DFT results

optB88-vdW//rev-vdW-DF2 predicts that N₂H₄* decomposition to 2 NH₂* on the (111) surface of rhodium already carrying 1.3 cyclopentadienyl (Cp) groups per square nanometer (lateral cell area: 1.57 nm²) (remark: the same calculation in rev-vdW-DF2 missed its lab check on clean surfaces' barriers) has an ETS − EIS, with the adsorbed reactant as initial state of 0.27 eV and an activation energy of the reverse reaction from the separately adsorbed products of 1.70 eV.